gaseous HfCp(NH2)2, name: diamido(cyclopentadienyl)hafnium
functional: ωB97M-V//ωB97X-D3(BJ)
Hf(5d) character of the hole left by vertical ionisation: 63 %
Hf(6s) character of the hole left by vertical ionisation: 26 %
C(2p) character of the hole left by vertical ionisation: 5 %
vacated-MO fraction outside the free atoms' occupied AO shells (vertical ionization): 5 %
root-mean-square radius of the orbital emptied on vertical ionisation: 1.8 Å

tetragonal (P42/nmc) HfO2 with N on 3.12% of the anion sites and F on 3.12% of the anion sites, stress-free, Hf32O60N2F2 cell
functional: r2SCAN
remark: not checked against measurements; the tetragonal cell is distorted, and is tetragonal only on average
tr(ε_∞)/3: 4.72

B-doped layered hexagonal GaN (8.33% of cation sites, layers held flat), clamped to the wurtzite phase's (0001) plane at +3% biaxial strain, one quasi-random Ga44B4N48 cell
functional: HSE06 on r2SCAN+rVV10 geometries
remark: not checked against measurements
energy above the wurtzite film: 386.3 meV per formula unit

gaseous POF3, 10 Pa in 100 Pa of N2
functional: unimolecular rate theory on ωB97M(2)//PBE0-D3(BJ)
remark: the same calculation in ωB97M-V missed its lab check on main-group rates; the fastest channel needs a change of spin, so may be far slower
log k upper limit (base 10, k in s⁻¹) for total one-step unimolecular decomposition at 100 °C: -57.9
log k upper limit (base 10, k in s⁻¹) for total one-step unimolecular decomposition at 200 °C: -42.4
log k upper limit (base 10, k in s⁻¹) for total one-step unimolecular decomposition at 300 °C: -32.4
log k upper limit (base 10, k in s⁻¹) for total one-step unimolecular decomposition at 400 °C: -25.4